We ran RPBE on a (110)-oriented MnCoNiGe surface in F-43m and found that its adsorption energy of atomic carbon at the GGA-RPBE level is 1.83 eV, its adsorption energy of atomic oxygen at the GGA-RPBE level is -0.23 eV and its ΔE_C* − ΔE_O* (RPBE) is 2.05 eV.
We ran DFT (r2SCAN) on a (100)-oriented ScSF surface in P42/mmc and found that its E_surf is 0.81 J/m^2.
When KCo26Ni in P-3 is calculated with DFT (r2SCAN), the formation energy is 0.05 eV atom⁻¹.
We ran DFT (r2SCAN) on MgPd2Pb in Fm-3m and found that its net magnetization is 0.00 Bohr magnetons per atom.
We ran DFT (r2SCAN) on Ta2Au6Al in Fmmm and found that its volume is 17.1 A^3/atom.
When a neutral vacant Te site in Ca8MgCd3As4Te6 in P3m1 (Te-rich growth conditions) is calculated with r²SCAN+rVV10, the formation enthalpy is 4.49 eV.
We ran DFT (r2SCAN) on LuScO3 (lutetium scandate) in Pnma and found that its bulk modulus K is 182 GPa.
We ran r²SCAN+rVV10 on NaLiMgSn2Se4 in R3m and found that its computed bandgap is 1.11 eV.